Task: estimate the r²SCAN result for VSi3C4 (space group Cm).
Answer: volume per atom 10.7 A^3/atom